DFT results

Formula & Case & Theory & Remark & Result \\
\hline
reaction Ru(cymene)(tmm)* → Ru(CH2C(CH)CH2)(cymene)* + H* on Ru(0001) precovered with 7.5 NH per nm² & 1.59 nm² cell, cymene: p-cymene, tmm: trimethylenemethane & rev-vdW-DF2 & the layer has a lower arrangement that the search missed & C-H separation at the saddle point for the dissociating bond 1.61 Å; transition-state imaginary-mode wavenumber with immobile slab atoms, sign dropped 962 cm⁻¹; net atomic Bader charges summed over the adsorbate in the transition state -0.26 e; ZPE correction to Ea,fwd -0.19 eV \\
Ni(111) (clean surface) & ordered monolayer of the thiol C6HF5S (R-SH → RS* + ½ H2, R = pentafluorophenyl), 3.21 molecules per square nanometre, with 2 in the computational cell & optB88-vdW on rev-vdW-DF2 geometries & not checked against measurements; noisy by about 0.05 eV & work function Φ of the uncoated substrate 5.38 eV \\